We ran DD-PBE0 on HSE06 geometries on a Fe_{Si} center in Si (charge +1, spin 3/2, about Cs symmetry, nucleus: Fe with 4 Si at 2.36 to 2.43 Å, part of the defect and with the most spin) (remark: transition-metal guests' couplings missed their lab check; not fully relaxed; may be spin-contaminated; not a gapped ground state in this method; sensitive to the k-mesh; the orbital term is left out, and may be large) and found that its isotropic ⁵⁷Fe hyperfine coupling a is -3.58 MHz and its axial ⁵⁷Fe hyperfine coupling b (A∥ = a + 2b) is 5.63 MHz.